Compound, Symmetry, Case, Functional, Remark, Result
monoclinic ordered Cd0.2Hg0.2Zn0.6Te, "Cm, No. 8", "+3% [001] uniaxial strain, lateral dimensions fixed", PBEsol, -, mean NN distance 2.692 Å; minimum first-shell distance around Hg 2.830 Å; longest Hg–neighbour distance in the first coordination sphere 2.836 Å
cubic Li3Ga, "Fm-3m, No. 225", -, LDA, doubtful, mean NN distance 2.666 Å; average Ga-site bond length (8 nearest neighbors) 2.666 Å
orthorhombic ordered Sn0.25Ge0.75O2, "Immm, No. 71", "+1.6% [010] uniaxial strain, lateral dimensions fixed", PBEsol, -, mean NN distance 1.910 Å; minimum first-shell distance around O 1.891 Å; longest O–neighbour distance in the first coordination sphere 2.039 Å
trigonal Mo4Cr4CN7, "P3m1, No. 156", "(0001) biaxial strain, ε∥ = +2.4%, ε⊥ = 0", PBE, doubtful, mean NN distance 2.111 Å; minimum first-shell distance around Cr 2.067 Å; longest Cr–neighbour distance in the first coordination sphere 2.097 Å